Simulation summary

DFT (r2SCAN) gives LaYCuAg (P4mm) a C_abs/V of a small sphere in water (400–700 nm) of 25 μm²/μm³ and a C_abs/V of a small sphere in water (700–1350 nm) of 7.2 μm²/μm³.

DFT (r2SCAN) gives Ni₆LiSi₆ (P6/mmm, #191) a C_abs/V of a small sphere in water (400–700 nm) of 15 μm²/μm³ and a C_abs/V of a small sphere in water (700–1350 nm) of 4.9 μm²/μm³.

DFT (r2SCAN) predicts that Sn₃Ir₂Hf₃ (P6̄2m, #189) has a C_abs/V of a small sphere in water (400–700 nm) of 12 μm²/μm³ and a C_abs/V of a small sphere in water (700–1350 nm) of 4.2 μm²/μm³.

DFT (r2SCAN) predicts that GaCuZr (P6₃/mmc, #194) has a C_abs/V of a small sphere in water (400–700 nm) of 15 μm²/μm³ and a C_abs/V of a small sphere in water (700–1350 nm) of 6.8 μm²/μm³.

DFT (r2SCAN) predicts that Ir₉Y₂La (R3̄m, #166) has a C_abs/V of a small sphere in water (400–700 nm) of 11 μm²/μm³ and a C_abs/V of a small sphere in water (700–1350 nm) of 3.0 μm²/μm³.

DFT (r2SCAN) gives Ti8PtAg3 (P4/mmm) a C_abs/V of a small sphere in water (400–700 nm) of 14 μm²/μm³ and a C_abs/V of a small sphere in water (700–1350 nm) of 3.9 μm²/μm³.

DFT (r2SCAN) gives Nd3Cu4Ge4 (Immm) a C_abs/V of a small sphere in water (400–700 nm) of 12 μm²/μm³ and a C_abs/V of a small sphere in water (700–1350 nm) of 4.9 μm²/μm³.

DFT (r2SCAN) gives Zn₃AuNi₂Zr₃ (P6̄2m, #189) a C_abs/V of a small sphere in water (400–700 nm) of 13 μm²/μm³ and a C_abs/V of a small sphere in water (700–1350 nm) of 4.9 μm²/μm³.